DFT results

The etch step (*O)SiF3 + HF(g) + HF(g) → *OH + HF(g) + SiF4(g) (HF breaking the last Si-O back bond, with a second HF as the proton's relay; once the site has reacted with 1 HF) on a-SiO2 with 4.1 F atoms/nm² (at the Si that starts bonded to F at 1.56, F at 1.57, F at 1.57 and O at 1.61 Å, whose 1.61 Å bond breaks, 1.45 nm² cell) was studied in r²SCAN+rVV10 (remark: one patch of a glass that a learned potential made; one site of one small amorphous model; the surface is metastable, as it has a lower form), where its zero-point correction to the activation barrier (from the adsorbed state) equals -0.08 eV, its zero-point correction to the transition-state energy (relative to the separated reactants) equals 0.08 eV, its zero-point correction to the co-adsorption energy of both molecules before reaction equals 0.16 eV and its zero-point correction to the reaction energy (from the separated reactants to the separated products) equals 0.05 eV.
The reaction Si3H8(g) + H* → SiH3* + Si2H6(g) (exchange with a surface group; the molecule's Si atom gives one of its own H atoms to the leaving group, and takes the surface's) at a surface Si atom on Si(001)-(2×1):H with a single Ge atom directly beneath the reaction site (2.36 nm² cell) was studied in r²SCAN+rVV10, where its zero-point correction to the activation barrier (from the adsorbed state) equals -0.05 eV, its zero-point correction to the transition-state energy (relative to the separated reactants) equals -0.02 eV, its zero-point correction to the adsorption energy before reaction equals 0.03 eV and its zero-point correction to the reaction energy (from the separated reactants to the separated products) equals 0.00 eV.